Computed values

Within r2SCAN+rVV10, a polar Pca2_1 ZrO2(001) slab between the Ti faces of two TiN(111) electrodes shorted together (8 cation planes thick, rock-salt TiN strained to fit the film, abrupt single-domain model, polarization counted from cubic fluorite, with 1/2 O removed and 1/2 F added for each outermost cation at its top interface, at the top electrode) (remark: this method missed its lab check; a band edge is near the Fermi level in r2SCAN+rVV10, so carriers may spill into the film; includes any change in the interface's bonding) is found to have an effective screening length of 0.008 Å.